film of BiInO$_{3}$(010) on cubic CdS(110)
functional: r²SCAN+rVV10 with HSE06 band edges
remark: this method missed its lab check
conduction-band edge of BiInO$_{3}$ above that of CdS: 1.21 eV

film of cubic La$_{2}$O$_{3}$(110) on PbS(110)
functional: r²SCAN+rVV10 with HSE06 band edges
remark: this method missed its lab check
conduction-band edge of La$_{2}$O$_{3}$ above that of PbS: 2.35 eV

film of CaGeN$_{2}$(110) on CaO$_{2}$(001)
functional: r²SCAN+rVV10 with HSE06 band edges
remark: this method missed its lab check
conduction-band edge of CaGeN$_{2}$ above that of CaO$_{2}$: 0.64 eV

film of KBiS$_{2}$(11$\bar{2}$0) on Ag$_{2}$SiO$_{3}$(001)
functional: r²SCAN+rVV10 with HSE06 band edges
remark: this method missed its lab check
conduction-band edge of KBiS$_{2}$ above that of Ag$_{2}$SiO$_{3}$: -0.68 eV

Pa-3 MgSe2(100) on P4/nmm BiOBr(001)
functional: r²SCAN+rVV10 with HSE06 band edges
remark: this method missed its lab check
conduction-band edge of MgSe$_{2}$ above that of BiOBr: 1.93 eV

Fm-3m PbTe(100) on P42/mnm GeO2(100)
functional: r²SCAN+rVV10 with HSE06 band edges
remark: this method missed its lab check
conduction-band edge of PbTe above that of GeO$_{2}$: 0.55 eV

film of Cu$_{2}$HgSiSe$_{4}$(110) on Bi$_{2}$O$_{2}$Se(112)
functional: r²SCAN+rVV10 with HSE06 band edges
remark: this method missed its lab check
conduction-band edge of Cu$_{2}$HgSiSe$_{4}$ above that of Bi$_{2}$O$_{2}$Se: 0.68 eV

film of rhombohedral BaTiO$_{3}$(11$\bar{2}$0) on PbTe(110)
functional: r²SCAN+rVV10 with HSE06 band edges
remark: this method missed its lab check
conduction-band edge of BaTiO$_{3}$ above that of PbTe: 0.73 eV

Pnma SrCaSn(100) on Cmcm TlI(010)
functional: r²SCAN+rVV10 with HSE06 band edges
conduction-band edge of SrCaSn above that of TlI: 0.02 eV

film of PbBrF(001) on hexagonal Si$_{3}$N$_{4}$(10$\bar{1}$0)
functional: r²SCAN+rVV10 with HSE06 band edges
conduction-band edge of PbBrF above that of Si$_{3}$N$_{4}$: -3.93 eV

film of PbS(110) on MnF$_{2}$(100)
functional: r²SCAN+rVV10 with HSE06 band edges
remark: this method missed its lab check
conduction-band edge of PbS above that of MnF$_{2}$: -2.90 eV

P63/mmc BN(0001) on Fm-3m PbS(100)
functional: r²SCAN+rVV10 with HSE06 band edges
conduction-band edge of BN above that of PbS: 2.92 eV